Calculated properties

With r2SCAN, we obtain for the Al2 Cr4 O9 (0001) surface (P-3c1) a surface energy of 1.89 J/m². Calculations on Nb3 Sb2 (I4/mmm) with r2SCAN yield a net moment of 0.00 μB per atom.